Q: What does a mean-field microkinetic model on RPBE//rev-vdW-DF2 (worse than guessing on published processes) give for thermal ALD of TiSi2 on the Si-terminated (021) surface of C49-phase TiSi2 (axes a < c < b), Ti(CH3CH(CH3)O)4 then SiH3N(CH3)2 (doses: 10 Pa for 2 s then 100 Pa for 10 s, with 5 s purges) (remark: this model missed its lab check; growth from the precursor alone may be false; the model has no sink for the precursor's carbon, so any that stays limits growth; no growth of TiSi2; that may be false, as this functional puts deposition too far uphill)?
A: The net GPC (Si, 100 °C) is 0.00 atoms/nm², the net GPC (Ti, 100 °C) is 0.00 atoms/nm², the net GPC (Si, 200 °C) is 0.00 atoms/nm², the net GPC (Ti, 200 °C) is 0.00 atoms/nm², the net GPC (Si, 300 °C) is 0.013 atoms/nm² and the net GPC (Ti, 300 °C) is 0.00 atoms/nm².

Task: estimate the optB88-vdW//rev-vdW-DF2 result for the reaction Ni(CH2CHCH2)2(g) + 3 SiH3Cl(g) → NiSi2(s) + SiCl3CH2CHCH2(g) + CH3CHCH2(g) + 4 H2(g) (remark: this method missed its lab check, putting depositions too far uphill).
Answer: reaction energy (electronic) -2.91 eV, free energy change of the reaction at 200 °C, 1 bar of each gas -3.87 eV, free energy change of the reaction at 300 °C, 1 bar of each gas -4.06 eV and free energy change of the reaction at 400 °C, 1 bar of each gas -4.27 eV

Q: What does HSE06 on r²SCAN+rVV10 geometries give for B-for-Zn substitution at the (21-30) 180° domain wall of wurtzite-structure ZnO (kinked IDB*, kink spacing 2½ cells, migrating by kink motion, charge state +1, one defect per 89 Å² of wall) (remark: not checked against measurements)?
A: The domain-wall motion barrier without the defect, for the same wall area is 0.486 eV.

Q: What does PBEsol on rescaled r²SCAN geometries give for the V_Zr–B complex in ZrN (zirconium mononitride) (space group Fm-3m, no. 225) (B coordinated by 3 N) (remark: not checked against measurements)?
A: The interstitial B–vacancy binding energy without zero-point correction (positive = attractive) is 2.28 eV and the zero-point-corrected vacancy binding energy E_bind of interstitial B (ZPE from r2SCAN, positive when binding is favorable) is 2.27 eV.

Task: estimate the r²SCAN with semicore states result for an O atom (bonded to 1 Ga and 2 Zn at 1.83 to 1.96 Å) in non-crystalline Ga-Zn oxide of metal composition Ga:Zn = 1:2 (melt-quench model no. 4, without defects) (remark: such values missed their lab check; a learned potential made the glass).
Answer: ¹⁷O QCC (C_Q) 4.53 MHz

Q: What does PBEsol ΔSCF on r²SCAN+rVV10 geometries give for a C atom (in C2H7O3Si; bonded to 3 H and O; one of 2 alike) of the adsorbed product of the step O-Si(nPr)(OMe)2* + H2O → O-Si(OH)(OMe)2* + C3H8 (earlier: Si(nPr)(OMe)3 binds at O-H and loses OMe as MeOH) on SiO2(101) (α-cristobalite, single SiOH: 4.9 nm⁻²) (at a coverage of 0.61/nm²) (remark: not checked against measurements; the product may have lower forms)?
A: The core-level C 1s binding-energy shift (relative to C bonded to 3 H and O in gaseous Si(nPr)(OMe)3, a mean over 3 such atoms) is -0.07 eV.

Task: estimate the GGA-PBEsol result for the band of the rock of CH3 bonded to Si (the 2nd highest in wavenumber of 3 such; one mode per cell) at the reacting site before the step O-H* + O-SiMe2(NMe2)* → (O)2SiMe2* + HNMe2 (earlier: SiMe2(NMe2)2 binds at O-H and loses NMe2 as HNMe2) on amorphous InGaZnO4 surface model (OH coverage = 6.9 nm⁻²) (in-plane cell area of 1.2 nm²) (remark: not checked against measurements; one small patch, and a learned potential made the glass).
Answer: IR intensity per cell with the field normal to the surface 0.0 km/mol

Q: What does HSE06 at r²SCAN's lattice give for the (V_Hf–Si_Hf) defect complex in m-hafnium dioxide (charge -3, C1 symmetry, local vibrational mode: the highest of 3, mainly a stretch of O-Si) (remark: its lab check passed, but had no case like this)?
A: The harmonic vibrational frequency is 1103 cm-1.